Zn2Ge5N8 (space group P-42m, #111) was studied in r2SCAN, where its shear elastic modulus equals 102 GPa and its elastic modulus equals 257 GPa. SbOCl (antimony oxychloride) (space group P21/c, #14) was studied in r²SCAN+rVV10, where its shear elastic modulus equals 13 GPa and its elastic modulus equals 33 GPa. CaSnN2 (space group I41/amd, #141) was studied in r²SCAN+rVV10, where its shear elastic modulus equals 97 GPa and its elastic modulus equals 237 GPa. Within r2SCAN, rock-salt vanadium carbide (space group Fm-3m, #225) is found to have a shear elastic modulus of 229 GPa and an elastic modulus of 555 GPa. Experimentally, VC (Fm-3m) has a shear modulus of 159 GPa and a Young's modulus of 430 GPa (cubic). Within PBEsol, Fe3NiP10S2 (space group P-1, #2) is found to have a shear elastic modulus of 120 GPa and an elastic modulus of 287 GPa. Cs(OF2)(PF6) (space group P-1) was studied in r²SCAN+rVV10, where its shear elastic modulus equals 5 GPa and its elastic modulus equals 13 GPa. CaBi3O6 (space group R-3) was studied in r2SCAN, where its shear elastic modulus equals 35 GPa and its elastic modulus equals 91 GPa. KTl6In7S14 (space group R-3, #148) was studied in r2SCAN, where its shear elastic modulus equals 26 GPa and its elastic modulus equals 67 GPa. Within r2SCAN, MnPo7O16 (space group C2) is found to have a shear elastic modulus of 48 GPa and an elastic modulus of 112 GPa. Within r2SCAN, Mo3O7F2 (space group C2, #5) is found to have a shear elastic modulus of 91 GPa and an elastic modulus of 235 GPa. Na7SrMgPd (space group P4mm, #99) was studied in r2SCAN, where its shear elastic modulus equals 6 GPa and its elastic modulus equals 16 GPa. Bi2Ti2O7 (bismuth pyrotitanate) (space group Cc, #9) was studied in r2SCAN, where its shear elastic modulus equals 48 GPa and its elastic modulus equals 127 GPa. Within r²SCAN+rVV10, AgAlS2 (space group P3m1) is found to have a shear elastic modulus of 33.3 GPa and an elastic modulus of 88.6 GPa. Mg3WO6 (space group Pc, #7) was studied in r²SCAN+U, where its shear elastic modulus equals 90 GPa and its elastic modulus equals 228 GPa. CdAs2 (cadmium diarsenide) (space group Pna21, #33) was studied in r2SCAN, where its shear elastic modulus equals 22 GPa and its elastic modulus equals 59 GPa. Within r²SCAN+rVV10, SrSeO3 (strontium selenite) (space group P21/m, #11) is found to have a shear elastic modulus of 33 GPa and an elastic modulus of 85 GPa. Within r2SCAN, RaAl12O19 (space group P63mc) is found to have a shear elastic modulus of 126 GPa and an elastic modulus of 314 GPa. NdRhSe (space group P63/mmc, #194) was studied in r2SCAN, where its shear elastic modulus equals 33 GPa and its elastic modulus equals 91 GPa. PrBiHf2O7 (space group Ima2, #46) was studied in r2SCAN, where its shear elastic modulus equals 75 GPa and its elastic modulus equals 188 GPa. Within r2SCAN, Sc8C3P4 (space group R-3m, #166) is found to have a shear elastic modulus of 59 GPa and an elastic modulus of 151 GPa. Within r2SCAN, Bi2GaO6 (space group P42/mnm, #136) is found to have a shear elastic modulus of 61 GPa and an elastic modulus of 162 GPa. Cs2Cu5NiSe6 (space group P-4m2) was studied in r2SCAN, where its shear elastic modulus equals 22 GPa and its elastic modulus equals 58 GPa. Within r2SCAN, Co7Ge (space group Fm-3m, #225) is found to have a shear elastic modulus of 73 GPa and an elastic modulus of 193 GPa. RbPd2S3 (space group R-3m, #166) was studied in r²SCAN+rVV10, where its shear elastic modulus equals 16 GPa and its elastic modulus equals 42 GPa. ErCl3 (erbium chloride) (space group C2/m, #12) was studied in r²SCAN+rVV10, where its shear elastic modulus equals 7 GPa and its elastic modulus equals 18 GPa. Within r²SCAN+rVV10, Tl3AsSe3 (thallium arsenic selenide) (space group P213, #198) is found to have a shear elastic modulus of 9 GPa and an elastic modulus of 24 GPa. Within r2SCAN, Pt3HfO8 (space group P2/m) is found to have a shear elastic modulus of 50 GPa and an elastic modulus of 133 GPa. ordered In0.5Al0.5N (space group P-4m2, #115) was studied in r2SCAN, where its shear elastic modulus equals 85 GPa and its elastic modulus equals 219 GPa. Within r2SCAN, RbBaSnNbO6 (space group P63mc, #186) is found to have a shear elastic modulus of 55 GPa and an elastic modulus of 142 GPa. Within r2SCAN, Cs2RbGaOS2 (space group P21/c, #14) is found to have a shear elastic modulus of 9 GPa and an elastic modulus of 23 GPa. AlCl3 (space group Fddd) was studied in r2SCAN, where its shear elastic modulus equals 16 GPa and its elastic modulus equals 41 GPa. V6O7 (space group R-3, #148) was studied in r2SCAN, where its shear elastic modulus equals 95 GPa and its elastic modulus equals 242 GPa.